Computed values

[HISS] monoclinic FeMg4Pd4Pt5 (Cc, #9), far pair: density of states within about 0.4 eV of the Fermi level = 0.296 states/eV per atom, spin polarisation near the Fermi level = -6.58 %, net spin moment of the cell = 7.977 μB, largest spin moment on one atom = 3.616 μB
[HISS] cubic K2O6SnTa (Fm-3m, #225), neutral oxygen vacancy, 30-atom cell: density of states within about 0.4 eV of the Fermi level = 0.221 states/eV per atom
[r²SCAN] hexagonal SnTi2 (P63/mmc, #194), palladium atom occupying a tin lattice site, 16.7% Pd: density of states within about 0.4 eV of the Fermi level = 0.969 states/eV per atom
[r²SCAN] SrCaIr2Si2 (P4mm), neutral Ca vacancy, 24-atom cell: density of states within about 0.4 eV of the Fermi level = 0.454 states/eV per atom
[vdW-DF3-opt2] orthorhombic La2P4PtRh3 (C222, #21), gold atom occupying a rhodium lattice site (4-fold site), 1 in 9: density of states within about 0.4 eV of the Fermi level = 0.424 states/eV per atom
[GAM] hexagonal Ag4Mg6Y (P-6m2, #187), neutral silver vacancy (9-fold site), 33-atom cell: density of states within about 0.4 eV of the Fermi level = 0.443 states/eV per atom
[r2SCAN+SOC] tetragonal Ba2GaIrN (P4/mmm, #123), cesium atom occupying a barium lattice site, 1 in 12: density of states within about 0.4 eV of the Fermi level = 0.586 states/eV per atom
[HSE12s] CaLaPt4In2 (P-6m2), Ag substituting for Pt (next to 3 Ca, 3 In, 1 La and 4 Pt), 1 in 16: density of states within about 0.4 eV of the Fermi level = 0.377 states/eV per atom